First-principles data

| formula | space group | system | theory | remark | computed energy band gap [eV] | experimental value |
|---|---|---|---|---|---|---|
| Sn$_2$CdBeAs$_4$ | #121 | - | HSE06 | - | 0.63 | - |
| LaO$_2$ | #71 | - | HSE06 | - | 4.58 | - |
| AlB2-type HfB2 | P6/mmm | -1% uniaxial strain along [1-100] | rSCAN | - | 0.00 | unstrained HfB2 (P6/mmm): band gap = 0 eV (a metal, no gap) |
| τ-manganese aluminum | #123 | -2.4% biaxial strain in the (110) plane | SCAN | - | 0.00 | - |
| TaZrLaO$_6$ | #163 | on the lattice of LaTiTaO6 | r²SCAN | - | 4.72 | - |
| AgGdO | #129 | - | HSE06 | - | 0.00 | - |
| Zr$_3$HfO$_8$ | #6 | - | PBEsol | - | 2.93 | - |
| Ti$_3$Hf | #63 | - | r²SCAN | - | 0.00 | - |
| Sn$_3$Ge$_2$ | #44 | at 0.5 GPa | HSE06 | - | 0.00 | - |
| beta-MoSi2 | P6222 | +2.4% biaxial strain in the (10-10) plane, other dimensions held | HSE06 | - | 0.57 | - |
| GaIn$_2$Sc$_3$N$_6$ | #38 | - | HSE06 | - | 1.98 | - |
| GaNbO4 | C2/m | - | MS-PBEl | - | 3.87 | - |
| KCd2AlSe4 | I-4 | at 2 GPa | DSH | - | 2.62 | - |
| PdHfGe | #187 | - | PBEsol | - | 0.00 | - |
| NaPCO | #148 | - | HLE17 | - | 3.68 | - |
| B$_2$NP | #160 | +1.5% biaxial strain in the (0001) plane, other dimensions held | SOGGA | doubtful: the gap is so narrow that the bands may be crossed or inverted | 0.10 | - |
| MgSc2SnO6 | R3 | at 8 GPa | AM05 | - | 4.18 | - |
| Cd2HgZnSe2S2 | Pmm2 | - | PBEsol+D3(BJ) | - | 0.57 | - |
| Al$_4$PdLaGe$_2$ | #166 | - | HSE12 | - | 0.00 | - |
| WMoTe4 | Cmm2 | - | LDA | - | 0.85 | - |
| ZnMgBa$_6$O$_8$ | #155 | - | SG4 | - | 2.00 | - |
| TiNbN | #157 | - | optB88-vdW | - | 0.00 | - |
| BaP | P-6m2 | - | HSE06 | - | 1.18 | - |
| RhIrW$_2$ | #123 | - | revTPSS | - | 0.00 | - |